Calculated properties

Crystal  Space group  System  Functional  Specific surface energy [J/m²]
ordered Sc0.8Al0.2N(100) surface  C2/m  18.2 Å film  PBE  3.3
CuPt-ordered GaAlAs2  R3m  (11-20) surface, 18.0 Å film  PBEsol  0.8